Computed values

polar orthorhombic Hf0.5Zr0.5O2 (space group 29) with cation-site Ca at 6.25% and compensating O vacancies on 3.12% of the O sublattice, biaxially strained (-2%) (001) film, single Hf15Zr15Ca2O62 SQS, coherent polarization reversal by exchange of the polar and nonpolar spacer layers | PBEsol (remark: not checked against measurements) | switching barrier: 61.0 meV per formula unit | energy of the reversed state relative to the start, with the dopants left in place: 55.2 meV per formula unit | spontaneous polarization (half the charge switched along c): 51.6 μC/cm²
wurtzite-structure AlN with 6.25% cation-site occupancy by silicon and 2.08% charge-compensating metal-site vacancies, (0001) film under +3% biaxial strain, one quasirandom Al44Si3N48 supercell, lowest of the unconstrained polarization-reversal paths found, 48 f.u. reversed | PBEsol (remark: not checked against measurements) | switching barrier: 58.3 meV per formula unit
polar orthorhombic (Pca21) Hf0.75Zr0.25O2 with Ti on 3.12% of the cation sites, 0 GPa, one Hf23Zr8TiO64 quasirandom supercell, spatially uniform +P to −P switching, cross-plane oxygen motion through Pbcm | r²SCAN+rVV10 (remark: not checked against measurements) | switching barrier: 149.9 meV per formula unit | energy of the reversed state relative to the start, with the dopants left in place: -0.4 meV per formula unit | spontaneous polarization (half the charge switched along c): 68.1 μC/cm²
polar orthorhombic ZrO2 (space group 29) with cation-site Nd at 6.25% and compensating O vacancies on 1.56% of the O sublattice, biaxially strained (-2%) (111) film, single Zr30Nd2O63 SQS, coherent polarization reversal by exchange of the polar and nonpolar spacer layers | r2SCAN (remark: not checked against measurements) | switching barrier: 33.9 meV per formula unit | energy of the reversed state relative to the start, with the dopants left in place: 26.9 meV per formula unit | spontaneous polarization (half the charge switched along c): 45.9 μC/cm²
Zn and W co-doped wurtzite GaN (25% and 8.33% of cation sites, respectively), zero external stress, single Ga32Zn12W4N48 SQS cell, concerted ferroelectric switching via layered hexagonal geometry | LDA (remark: not checked against measurements; an electronic state is unsure; a structure has almost no gap, so the k-mesh may be too coarse) | switching barrier: 327.1 meV per formula unit | energy of the reversed state relative to the start, with the dopants left in place: 14.1 meV per formula unit
wurtzite ZnO with Ga on 12.5% of the cation sites and compensating vacancies on 6.25% of the cation sites, stress-free, one quasi-random Zn39Ga6O48 cell, uniform polarization reversal through the layered hexagonal structure | HSE06 on r²SCAN+rVV10 geometries (remark: not checked against measurements) | switching barrier: 86.6 meV per formula unit
ZrO2 (polar orthorhombic, No. 29) doped with Sr and Mo on 3.12% and 3.12% of the cation sites respectively, stress-free, one Zr30SrMoO64 SQS, homogeneous ferroelectric reversal along the tetragonal-mediated path | PBEsol (remark: not checked against measurements) | switching barrier: 26.8 meV per formula unit | energy of the reversed state relative to the start, with the dopants left in place: -6.8 meV per formula unit | spontaneous polarization (half the charge switched along c): 52.8 μC/cm²
Na and Al co-doped wurtzite ZnO (8.33% and 8.33% of cation sites, respectively), zero external stress, single Zn40Na4Al4O48 SQS cell, concerted ferroelectric switching via layered hexagonal geometry | HSE06 on r²SCAN+rVV10 geometries (remark: not checked against measurements) | switching barrier: 89.4 meV per formula unit
polar orthorhombic (Pca21) ZrO2 with La on 3.12% of the cation sites and H on 1.56% of the anion sites, stress-free, one quasi-random Zr31LaO63H cell, lowest unconstrained path found for polarization reversal in 32 formula units | PBEsol (remark: not checked against measurements; its saddle is one of uniform reversal) | switching barrier: 40.4 meV per formula unit
polar orthorhombic (Pca21) HfO2 with Sn on 6.25% of the cation sites, (111) film under -2% biaxial strain, one quasirandom Hf30Sn2O64 supercell, lowest of the unconstrained polarization-reversal paths found, 32 f.u. reversed | r2SCAN (remark: not checked against measurements) | switching barrier: 28.6 meV per formula unit
Pca2_1 Hf0.5Zr0.5O2:(Al,Sc) with 3.12% Al and 3.12% Sc on the cation sublattice and 1.56% charge-compensating V_O on the O sublattice, stress-free, one Hf15Zr15AlScO63 SQS, homogeneous ferroelectric reversal along the tetragonal-mediated path | r²SCAN+rVV10 (remark: not checked against measurements) | switching barrier: 47.1 meV per formula unit | energy of the reversed state relative to the start, with the dopants left in place: 15.6 meV per formula unit | spontaneous polarization (half the charge switched along c): 48.0 μC/cm²
polar orthorhombic HfO2 (space group 29) with cation-site Cr at 12.5% and compensating O vacancies on 3.12% of the O sublattice, stress-free, one SQS (Hf28Cr4O62), homogeneous switching, polar layers become spacers and spacers become polar | HSE06 on r²SCAN+rVV10 geometries (remark: not checked against measurements; may be too low, as this method's own top may lie elsewhere; another path to the same state is lower) | switching barrier: 70.1 meV per formula unit
ZrO2 (polar orthorhombic, No. 29) doped with Ca and Nb on 3.12% and 6.25% of the cation sites respectively, 0 GPa, one Zr29Nb2CaO64 quasirandom supercell, spatially uniform +P to −P switching, cross-plane oxygen motion through Pbcm | r²SCAN+rVV10 (remark: not checked against measurements) | switching barrier: 125.2 meV per formula unit | energy of the reversed state relative to the start, with the dopants left in place: -0.4 meV per formula unit | spontaneous polarization (half the charge switched along c): 66.3 μC/cm²
wurtzite AlN with Ga on 16.7% of the cation sites and Gd on 16.7% of the cation sites, stress-free, one quasi-random Al32Ga8Gd8N48 cell, uniform polarization reversal through the layered hexagonal structure | HSE06 on r²SCAN+rVV10 geometries (remark: not checked against measurements) | switching barrier: 288.4 meV per formula unit
polar orthorhombic (Pca21) ZrO2, (011) film at +3% biaxial strain, lowest unconstrained path found for polarization reversal in 32 formula units | r2SCAN (remark: not checked against measurements; the path passes a structure below both polar states) | switching barrier: 23.0 meV per formula unit
polar orthorhombic Hf0.5Zr0.5O2 (space group 29) with cation-site Be at 3.12% and compensating O vacancies on 1.56% of the O sublattice, (111) film under -2% biaxial strain, one quasirandom Zr16Hf15BeO63 supercell, lowest of the unconstrained polarization-reversal paths found, 32 f.u. reversed | LDA (remark: not checked against measurements) | switching barrier: 20.3 meV per formula unit
wurtzite AlN with Ca on 8.33% of the cation sites and Hf on 8.33% of the cation sites, (0001) film at +3% biaxial strain, one quasi-random Al40Ca4Hf4N48 cell, lowest unconstrained path found for polarization reversal in 48 formula units | HSE06 on r²SCAN+rVV10 geometries (remark: not checked against measurements) | switching barrier: 57.8 meV per formula unit
ZrO2 (polar orthorhombic, No. 29) doped with Ge and Sn on 3.12% and 3.12% of the cation sites respectively, stress-free, one SQS (Zr30GeSnO64), homogeneous switching, polar layers become spacers and spacers become polar | PBEsol (remark: not checked against measurements) | switching barrier: 26.2 meV per formula unit | energy of the reversed state relative to the start, with the dopants left in place: 0.9 meV per formula unit | spontaneous polarization (half the charge switched along c): 48.6 μC/cm²
Hf0.5Zr0.5O2 in the polar orthorhombic Pca2_1 structure with S substituted on 1.56% of the anion sites, zero stress, single Hf16Zr16O63S SQS, lowest-energy unconstrained switching path found, 32 f.u. reversed | HSE06 on r²SCAN+rVV10 geometries (remark: not checked against measurements) | switching barrier: 49.4 meV per formula unit
Pca2₁ Hf0.5Zr0.5O2 with 12.5% Gd on cation sites and 6.25% F on anion sites, zero stress, single Hf14Zr14Gd4O60F4 SQS, lowest-energy unconstrained switching path found, 32 f.u. reversed | HSE06 on r²SCAN+rVV10 geometries (remark: not checked against measurements; may be too low) | switching barrier: 41.1 meV per formula unit
polar orthorhombic HfO2 (space group 29) with cation-site Sr at 6.25% and compensating O vacancies on 3.12% of the O sublattice, (001)-oriented film at 0% epitaxial strain, biaxial, one Hf30Sr2O62 special quasirandom structure, uniform switching through the Pbcm phase, oxygen ions passing through the cation planes | PBEsol (remark: not checked against measurements) | switching barrier: 145.1 meV per formula unit | energy of the reversed state relative to the start, with the dopants left in place: 0.0 meV per formula unit | spontaneous polarization (half the charge switched along c): 63.3 μC/cm²
Hf0.5Zr0.5O2 (polar orthorhombic, No. 29) doped with Y and Ta on 6.25% and 6.25% of the cation sites respectively, (001) film, -2% biaxial strain, Hf14Zr14Y2Ta2O64 SQS cell, homogeneous polarization switching via the tetragonal phase | PBEsol (remark: not checked against measurements) | switching barrier: 49.5 meV per formula unit | energy of the reversed state relative to the start, with the dopants left in place: -4.2 meV per formula unit | spontaneous polarization (half the charge switched along c): 59.5 μC/cm²
polar orthorhombic Hf0.5Zr0.5O2 (space group 29) with cation-site Cr at 12.5% and compensating O vacancies on 3.12% of the O sublattice, stress-free, one SQS (Hf14Zr14Cr4O62), homogeneous switching, polar layers become spacers and spacers become polar | r2SCAN (remark: not checked against measurements) | switching barrier: 25.5 meV per formula unit | energy of the reversed state relative to the start, with the dopants left in place: -0.1 meV per formula unit | spontaneous polarization (half the charge switched along c): 36.8 μC/cm²
Li and Hf co-doped wurtzite AlN (8.33% and 16.7% of cation sites, respectively), zero stress, single Al36Hf8Li4N48 SQS, lowest-energy unconstrained switching path found, 48 f.u. reversed | HSE06 on r²SCAN+rVV10 geometries (remark: not checked against measurements) | switching barrier: 63.1 meV per formula unit
polar orthorhombic (Pca21) ZrO2 with Sn on 6.25% of the cation sites, (111) film at -2% biaxial strain, one quasi-random Zr30Sn2O64 cell, uniform polarization reversal through the tetragonal structure | r2SCAN (remark: not checked against measurements) | switching barrier: 35.8 meV per formula unit | energy of the reversed state relative to the start, with the dopants left in place: -3.7 meV per formula unit | spontaneous polarization (half the charge switched along c): 54.3 μC/cm²
polar orthorhombic HfO2 (space group 29) with cation-site Sc at 12.5% and compensating O vacancies on 3.12% of the O sublattice, (111) film under +2% biaxial strain, one quasirandom Hf28Sc4O62 supercell, lowest of the unconstrained polarization-reversal paths found, 32 f.u. reversed | HSE06 on r²SCAN+rVV10 geometries (remark: not checked against measurements; the path passes a structure below both polar states) | switching barrier: 7.3 meV per formula unit
wurtzite ZnO with Na on 4.17% of the cation sites and compensating vacancies on 2.08% of the O sites, zero stress, single Zn46Na2O47 SQS, lowest-energy unconstrained switching path found, 48 f.u. reversed | r2SCAN (remark: not checked against measurements) | switching barrier: 50.7 meV per formula unit
polar orthorhombic ZrO2 (space group 29) with cation-site La at 6.25% and compensating O vacancies on 1.56% of the O sublattice, biaxially strained (0%) (001) film, single Zr30La2O63 SQS, coherent polarization reversal by exchange of the polar and nonpolar spacer layers | r2SCAN (remark: not checked against measurements) | switching barrier: 32.8 meV per formula unit | energy of the reversed state relative to the start, with the dopants left in place: 21.7 meV per formula unit | spontaneous polarization (half the charge switched along c): 36.9 μC/cm²
Ca and Zr co-doped wurtzite AlN (8.33% and 8.33% of cation sites, respectively), (0001) epitaxial film, biaxial strain of +2%, alloy modelled by one Al40Ca4Zr4N48 SQS, spatially uniform P reversal passing through hexagonal BN-like layers | r²SCAN+rVV10 (remark: not checked against measurements) | switching barrier: 237.5 meV per formula unit | energy of the reversed state relative to the start, with the dopants left in place: 10.9 meV per formula unit | spontaneous polarization (half the charge switched along c): 111.1 μC/cm²
polar orthorhombic (Pca21) HfO2 with La on 9.38% of the cation sites and V on 9.38% of the cation sites, stress-free, one quasi-random Hf26La3V3O64 cell, lowest unconstrained path found for polarization reversal in 32 formula units | PBEsol (remark: not checked against measurements; the polar phase is strongly distorted; the path passes a structure below both polar states) | switching barrier: 24.7 meV per formula unit
wurtzite Al0.67Sc0.33N with Ca on 8.33% of the cation sites and Hf on 8.33% of the cation sites, stress-free, one quasi-random Al24Sc16Hf4Ca4N48 cell, uniform polarization reversal through the layered hexagonal structure | PBEsol (remark: not checked against measurements) | switching barrier: 25.2 meV per formula unit | energy of the reversed state relative to the start, with the dopants left in place: 9.4 meV per formula unit | spontaneous polarization (half the charge switched along c): 80.5 μC/cm²
polar orthorhombic (Pca21) ZrO2 with Zn on 3.12% of the cation sites and compensating vacancies on 1.56% of the O sites, (001) film at +2% biaxial strain, one quasi-random Zr31ZnO63 cell, lowest unconstrained path found for polarization reversal in 32 formula units | HSE06 on r²SCAN+rVV10 geometries (remark: not checked against measurements; the path passes a structure below both polar states) | switching barrier: 4.9 meV per formula unit